First-principles data

r2SCAN predicts that diffusion of the Ni self-interstitial along the coincidence interface of Si-terminated NiSi2(111) with N-terminated TiN(111) (matched at 7:12 surface cells, rotated by 10.9°, TiN strained by -2.8% and -2.8%) (remark: this method missed its lab check; an idealized interface) has a defect segregation energy with respect to bulk NiSi₂ (negative = bound) of -1.55 eV.
r²SCAN+rVV10 gives the etch step (*O)2(*SiCl)SiCl → the surface without it + SiCl2(g) (SiCl2 leaving, with its neighbour's Cl; O inserted in two of its back bonds) on Cl-terminated Si(100)-(2×1) (one Cl per dimer atom) (1.18 nm² slab model) (remark: this method missed its lab check on desorption; for the first to leave a perfect terrace; other bonds change too) a ΔE for the reaction giving separated products of 3.62 eV.
r²SCAN on HSE06 geometries gives substitutional Os on the Al site in alpha-aluminium oxide [R-3c] (charge +3, spin 1, about C1 symmetry, nucleus: Al with 6 O at 1.78 to 2.17 Å, 2.92 Å from the atom with the most spin) an aluminum-27 nuclear quadrupole coupling eQV_zz/h of -4.56 MHz and an integrated spin magnetization in the atom's Voronoi volume of 0.004 electrons.
PBEsol predicts that the band of the antisymmetric deformation of CH3 bonded to N (the higher in wavenumber of 2 such; 2 modes per cell) at the reacting site before the step NMe2* → NMe* + CH3* (earlier: NMe2 is adsorbed alone) on pristine Mo(110) (A_cell = 1.1 nm²) (remark: such values missed their lab check in r2SCAN+rVV10) has an ω_harm (intensity-weighted mean) of 1409 1/cm.
PBEsol on r²SCAN geometries gives vacancy-mediated migration of Hf in vanadium mononitride (VN) [P-6m2] (substitutional on the V site, paired with a V vacancy, chemical potentials limited by the elemental phases or spontaneous vacancy formation, competing compounds neglected) (remark: the same calculation in r2SCAN missed its lab check; a structure wasn't relaxed in its final electronic state; diffusion in real samples may be far faster) an activation energy for diffusion including vacancy formation in the vanadium-rich limit of 6.87 eV and an activation energy for diffusion including vacancy formation in the nitrogen-rich limit of 4.11 eV.
HSE06 ΔSCF on r²SCAN+rVV10 geometries predicts that a Hf atom (in C4H13HfN2O; bonded to O and 2 N, and to 3 O of the surface) of the adsorbed product of the step O-Hf(NMe2)3* + H2O → O-Hf(NMe2)2(OH)* + HNMe2 (earlier: Hf(NMe2)4 binds at O-H and loses NMe2 as HNMe2) on (0001) face of hexagonal-phase La₂O₃ after hydroxylation, with OH at an areal density of 10.0 nm⁻² (adsorbed at a surface density of 0.83 × 10¹⁴ per cm²) (remark: not checked against measurements; one of several forms of this termination; the surface is metastable, as it has a lower form; the product may have lower forms; a little less sure, as it converged slowly; less sure for a transition metal in a compound) has a ΔBE(Hf 4f7/2) vs. Hf bound to 4 N in Hf(NMe2)4(g) of -1.32 eV.
HSE06 predicts that substitutional Mg on the In site adjacent to substitutional Mg on the In site in cubic indium sesquioxide (most stable configuration of each charge state) (remark: not checked against measurements) has a defect relaxation volume for q = 0 of -7.3 Å^3, a minimum dE_f/dε over defect orientations for biaxial tensile strain in the (001) plane, charge state 0 of 38 meV/%, a biaxial strain coefficient of the defect formation energy ((001) plane, tensile positive), highest value over all orientations, charge state 0 of 162 meV/%, a dE_f/dε for uniaxial stress ∥ [110] (ε > 0 in tension, q = 0, min. over orientations) of 7 meV/% and a strain derivative of the defect formation energy for uniaxial stress along [110] (tensile strain positive), charge state 0, maximum over defect orientations of 85 meV/%.
PBEsol gives the band of the bend of OH bonded to two Hf (mixed with the Hf-O stretch of OH bonded to two Hf; the 6th highest in wavenumber of 6 such; one mode per cell) at the reacting site before the step O-H* + O-HfCl3* → (O)2HfCl2* + HCl (earlier: HfCl4 binds at O-H and loses Cl as HCl) on HfO₂ (amorphous, surface OH: 6.7 nm⁻²) (A_cell = 1.2 nm²) (remark: not checked against measurements; one small patch, and a learned potential made the glass) an integrated IR absorption intensity per cell, polarised along the surface normal of 25 km/mol.
LAK on r²SCAN geometries gives Te-substituted AlN (P63mc, N-site dopant fraction 6.25%, dopant concentration 3.0×10²¹ cm⁻³) (periodic neutral impurities, r2SCAN lattice of the undoped host, spin-orbit coupling neglected) (remark: not checked against measurements; the structure may be peculiar to so small a cell) a calculated mean energy of the third-lowest minority-spin impurity band in the gap (above the valence band edge) of 4.45 eV, a calculated bottom of the third-lowest minority-spin impurity band in the gap (above the valence band edge) of 3.85 eV, a calculated top of the third-lowest minority-spin impurity band in the gap (above the valence band edge) of 4.73 eV, a filling of the third-lowest minority-spin impurity band in the gap of 0.0 %, a share on Te of the third-lowest minority-spin impurity band in the gap of 1 % and a share on Te's neighbors of the third-lowest minority-spin impurity band in the gap of 43 %.
HISS gives interstitial H near the interface of SiO2 on relaxed Si0.75Ge0.25(001) (site in a-SiO₂ at 5.8 Å from interface no. 2, bound to 1 O in the +1 state and to 1 Si in the -1 state) (remark: one site in one model; a metastable level in HSE06; its depth differs with its charge; the same calculation in HSE06 missed its lab check) a 0/-1 CTL relative to the Si₀.₇₅Ge₀.₂₅ VBM of 0.14 eV.
r²SCAN with semicore states gives an In atom (bonded to 6 O at 2.14 to 2.25 Å) in amorphous In-Zn oxide (In:Zn = 2:1) (defect-free, quenched sample 7) (remark: such values missed their lab check, which had only other elements; a learned potential made the glass) a C_Q(¹¹⁵In) of 169 MHz.
LDA on r²SCAN+rVV10 geometries predicts that the 180° domain wall on (11-20) in R3c LiTaO3 (the Y wall, at +3% biaxial strain across the polar axis) (remark: not checked against measurements) has a DW energy of 50.2 mJ/m² and a Peierls barrier of the domain wall per unit area of 16.4 mJ/m².
ωB97M-V/C-PCM//B3LYP-D4 gives Si-O bond breaking by F⁻ in the water-solvated Si(CH₃)₂(OH)-OSi(OH)₃ cluster model of a low-dielectric-constant organosilicate (plus 3 explicit H2O, etchant conc. 1 M, proceeding associatively) (remark: this method missed its lab check) a Gibbs free energy barrier at 25 °C (largest rise from the reactants or any preceding minimum) of 71.6 kJ/mol and a log10 of the per-bond transition state theory rate in s⁻¹ at 25 °C in 1 M etchant of 0.2.
r²SCAN+rVV10 gives the reaction OH* + H2S → SH* + H2O (surface group's replacement) on OH-covered a-InGaZnO₄ with 6.9 OH sites per nm² (lateral cell size 1.16 nm²) (remark: one patch of a glass that a learned potential made; other bonds change too) a ΔZPVE from isolated reactants to isolated products of 0.05 eV.
RPBE on r²SCAN geometries predicts that the recoil ejection of Cl from the surface of initially bare cubic TaN(100), then modified (added Cl: 1.3 per nm²) (momentum imparted along the outward normal to the topmost atom, Cl, held to the surface by 1 Cl-Ta bond, 0.77 nm² surface cell at 0 K) (remark: not checked against measurements) has an unrelaxed removal energy of neutral Cl (all atoms fixed) of 4.26 eV.
r2SCAN gives a periodically ordered alloy containing 1 In_Ru per 16 Ru lattice sites in ruthenium metal (Ru) [P6₃/mmc] (neutral Ru₁₅In supercell, space group P-6m2, uniaxial tension along [0001], all other stress components relaxed) (remark: run without spin, though a magnetic state lies lower at the highest stress) a stored elastic energy at 1% elongation of 1.9 meV per atom, a stored elastic energy at 2.5% elongation of 11.9 meV per atom, a stored elastic energy at 5% elongation of 45.1 meV per atom, a stored elastic energy at 7.5% elongation of 94.6 meV per atom, a stored elastic energy at 10% elongation of 153.6 meV per atom and a stored elastic energy at 12.5% elongation of 215.1 meV per atom.